Computed values

Task: estimate the r2SCAN result for Ti substituting for Al at the Σ11 (113)[1-10] symmetric tilt grain boundary in L12 Al3Sc (most stable site, one solute atom per 1.11 nm²).
Answer: solute-to-nearest-Al distance for the Ti solute 2.90 angstrom, solute-to-nearest-Sc distance for the Ti solute 2.93 angstrom, net atomic charge of the Ti solute (Bader) 0.60 e, Hirshfeld magnetic moment on the Ti solute atom 1.34 μ_B and Ti solute Voronoi volume 18.3 Å3